Simulation summary

BEEF-vdW gives monoclinic ZrS₂Br₂ (No. 12) ((001)-plane biaxial strain: +2%, cell clamped out of plane) a calculated lowest direct bandgap of 1.540 eV.
LDA predicts that rhombohedral Si₂Se₃ (No. 166) has an E_form of -0.25 eV atom⁻¹.
LDA (VWN) gives cubic Ni₈N (No. 225) a magnetic moment of 0.24 μB per atom.
HSE06 predicts that tetragonal MoCs₂OBr₅ (No. 107) has an E_form of -1.53 eV atom⁻¹.